CoTi (space group No. 221), at 4 GPa by DFT-PBEsol (remark: doubtful) -> DOS within ~0.2 eV of E$_F$ 1.130 states/eV per atom, degree of spin polarisation around E$_F$ 7.40 %, maximum site-projected spin moment 0.650 μ_B, Drude plasma energy ħω_p averaged over directions 5.592 eV, (ρλ)_avg over directions 6.232 10⁻¹⁶ Ω m²
Cu$_2$NF (space group No. 115) by DFT-r2SCAN -> DOS within ~0.2 eV of E$_F$ 0.327 states/eV per atom, Fermi velocity averaged over the Fermi surface 3.543 10⁵ m/s
WTaSi$_4$ (space group No. 65) by DFT-PBE -> DOS within ~0.2 eV of E$_F$ 0.235 states/eV per atom
FeRuCSe, sheet by DFT-PBE -> DOS within ~0.2 eV of E$_F$ 0.844 states/eV per atom, degree of spin polarisation around E$_F$ -29.59 %, maximum site-projected spin moment 1.134 μ_B
GeSi$_2$C$_3$ (space group No. 156) by DFT (LDA) -> DOS within ~0.2 eV of E$_F$ 0.242 states/eV per atom
YP$_2$ (space group No. 191) by DFT-PBEsol -> DOS within ~0.2 eV of E$_F$ 0.395 states/eV per atom, Fermi velocity averaged over the Fermi surface 9.482 10⁵ m/s
HfTaN (space group No. 129) by DFT-r2SCAN -> DOS within ~0.2 eV of E$_F$ 0.424 states/eV per atom
ordered Sn$_{0.5}$Ge$_{0.5}$ (space group No. 156), on the lattice of InSn by DFT (LDA) (remark: doubtful) -> DOS within ~0.2 eV of E$_F$ 0.577 states/eV per atom, Fermi velocity averaged over the Fermi surface 8.214 10⁵ m/s
ordered Sn$_{0.25}$Ge$_{0.375}$Si$_{0.375}$ (space group No. 8) by rSCAN -> DOS within ~0.2 eV of E$_F$ 0.025 states/eV per atom
C40 tantalum digermanide, +2.25% biaxial strain in the (0001) plane, other dimensions held by MS2 -> DOS within ~0.2 eV of E$_F$ 0.371 states/eV per atom
HgSiCSe, sheet, +3% biaxial strain in its plane by DFT-PBE -> DOS within ~0.2 eV of E$_F$ 0.381 states/eV per atom, ΔE vs. the undeformed cell 16.49 meV per atom, average in-plane stress (tensile positive) 2.835 N/m
Ge2Sc2Te5 (space group R3m) by r2SCAN+rVV10 -> DOS within ~0.2 eV of E$_F$ 0.187 states/eV per atom
TiZr$_2$Mo$_2$N$_5$ (space group No. 166) by SCAN (remark: doubtful: the k-mesh, or the interpolation on it, may be too coarse) -> DOS within ~0.2 eV of E$_F$ 0.481 states/eV per atom
MoSi2-type CuHf$_2$, +0.8% biaxial strain in the (001) plane by DFT-PBEsol -> DOS within ~0.2 eV of E$_F$ 0.545 states/eV per atom, Fermi velocity averaged over the Fermi surface 3.923 10⁵ m/s, ΔE vs. the undeformed cell 1.249 meV per atom, average in-plane stress (σ$_{xx}$ + σ$_{yy}$)/2 (tensile > 0) 1.343 GPa
RuCaSrO$_4$ (space group No. 107) by DFT-PBE -> DOS within ~0.2 eV of E$_F$ 0.471 states/eV per atom, degree of spin polarisation around E$_F$ 9.31 %
SnSb$_7$ (space group No. 160), +1% uniaxial strain along [11-20] by DFT-PBE -> DOS within ~0.2 eV of E$_F$ 0.344 states/eV per atom, ΔE vs. the undeformed cell 0.620 meV per atom, uniaxial normal stress (compression negative) 0.490 GPa
Ti$_4$C$_3$N (space group No. 166), -3% biaxial strain in the (0001) plane by DFT-PBE -> DOS within ~0.2 eV of E$_F$ 0.236 states/eV per atom, ΔE vs. the undeformed cell 34.72 meV per atom, average in-plane stress (σ$_{xx}$ + σ$_{yy}$)/2 (tensile > 0) -19.09 GPa
WSiC$_2$ (space group No. 186) by DFT-PBE -> DOS within ~0.2 eV of E$_F$ 0.365 states/eV per atom
GeSi5C2 (space group R3m), +2% biaxial strain in the (0001) plane, other dimensions held by DFT-PBEsol -> DOS within ~0.2 eV of E$_F$ 0.228 states/eV per atom, average in-plane stress (σ$_{xx}$ + σ$_{yy}$)/2 (tensile > 0) 2.334 GPa
LaAg$_2$Mg (space group No. 225) by vdW-DF-C09 -> DOS within ~0.2 eV of E$_F$ 0.874 states/eV per atom, Fermi velocity averaged over the Fermi surface 4.162 10⁵ m/s
YAl2 (space group Fd-3m) by DFT-r2SCAN -> DOS within ~0.2 eV of E$_F$ 0.529 states/eV per atom, arithmetic mean of the Voigt and Reuss shear moduli 66.56 GPa, E$_{VRH}$ 158.6 GPa, C$_{11}$ 190.1 GPa, C$_{12}$ 33.58 GPa, C$_{44}$ 59.74 GPa; vs observed: C11 171 GPa
NiPd$_5$Ge$_3$ (space group No. 38), +3.6% uniaxial strain along [010], other dimensions held by revTPSS -> DOS within ~0.2 eV of E$_F$ 0.240 states/eV per atom
molybdenum monocarbide (MoC) (space group No. 216), on the lattice of TaC by LDA+SOC -> DOS within ~0.2 eV of E$_F$ 0.687 states/eV per atom
BaSnNb2O6 (space group P4/mmm), on the lattice of PbSnNb2O6 by LAK -> DOS within ~0.2 eV of E$_F$ 0.295 states/eV per atom